Computed values

a-InGaZnO$_{4}$ (cooling rate 270 K/ps), O atom (bonded to 2 Ga and 1 Zn; 3.23 Å from the defect) at interstitial H (charge -1; as H on metal; nearest metals Ga at 1.6 Å, Zn at 2.3 Å, Zn at 2.5 Å, In at 3.1 Å and Ga at 3.1 Å) by r2SCAN (remark: such values missed their lab check; a learned potential made the glass; usually not the lowest form at this charge) -> ¹⁷O NMR quadrupolar coupling parameter C_Q 5.57 MHz, quadrupole asymmetry parameter η 0.85